- scandium(III) sulfide (Fddd, orthorhombic), Pb<sub>Sc</sub> (site 2 of 2), 1-in-16 replacement: PBEsol lattice parameter a 7.401 Å, lattice parameter b 10.39 Å, cell parameter along the c axis 21.89 Å, average nearest-neighbor distance at the 6-coordinate dopant site 2.714 Å, ΔV<sub>atom</sub>/V<sub>atom</sub> 2.375 %
- BiSbSeTe2 (P21/m), sheet, 1 layer: HSEsol calculated E<sub>g</sub> 1.1 eV
- ordered Sn<sub>0.5</sub>Si<sub>2</sub>Ge<sub>1.5</sub>C (Cm, monoclinic), Bi<sub>Ge</sub> (site 3 of 3), 1-in-9 replacement: r²SCAN lattice parameter a 12.28 Å, lattice parameter b 3.729 Å, cell parameter along the c axis 9.046 Å, average nearest-neighbor distance at the 4-coordinate dopant site 2.612 Å, ΔV<sub>atom</sub>/V<sub>atom</sub> 2.544 %
- silica (R32, rhombohedral): PBE lattice parameter a 8.044 Å, cell parameter along the c axis 7.901 Å
- PtPdF<sub>8</sub> (C2, monoclinic): PET-MAD-S 1.6 (machine-learned potential) mean atomic volume 13 Å³ per atom
- Ca<sub>2</sub>SnPBr<sub>3</sub> (P4/mmm, tetragonal): PBEsol mean atomic volume 29 Å³ per atom
- In5GaAl2P6As2 (Cm): PBE electron effective mass 0.06 m₀
- ordered Sn<sub>0.25</sub>Si<sub>0.25</sub>Ge<sub>0.5</sub> (11-20) (R3m, rhombohedral), H-terminated 6.2 Å slab: PET-MAD-S 1.6 (machine-learned potential) surface energy referenced to the bulk and molecular H<sub>2</sub> 0.346 J m⁻²